Computed values

Rb3LaF6 [C2/m] | r2SCAN meta-GGA | mean Bader basin volume V_Bader of Rb: 28.2 Å3 | mean Bader basin volume V_Bader of La: 19.2 Å3 | mean Bader basin volume V_Bader of F: 19.8 Å3
Cu2Pt3Ti [Cmmm] | r2SCAN meta-GGA | ρλ along the worst axis: 17.0 ×10⁻¹⁶ Ω m²
tokyoite (Ba2MnV2O9H) | r²SCAN+U | rate of change of the band gap with pressure: 7.9 meV/GPa | calculated slope of Eg versus the natural logarithm of volume: -0.61 eV | calculated logarithmic volume derivative of the minimum direct bandgap: -0.53 eV | relative change in magnetic moment per unit volumetric strain, (dM/M)/(dV/V): 0.10 | hydrostatic bulk modulus: 78.1 GPa
In4Ag2Zr3 [C2/m] | r2SCAN meta-GGA | optical dielectric constant (real part, 633 nm): 3.4 | Im(ε) at 633 nm: 16